Rb2PtF4Cl2 (I4/mmm) / DFT (LDA) / volume 18.2 A^3/atom
GaAlN2 (P-4m2), at 10 GPa / SG4 / volume 10.4 A^3/atom